Computed values

ZrTi3N2 [Imma] was studied in DFT-PBEsol, where its θD from the mean sound velocity equals 636.2 K.
Within DFT-HSE06, Cd₂Zr₃O₈ [C2/m, no. 12] is found to have a θD from the mean sound velocity of 351.3 K.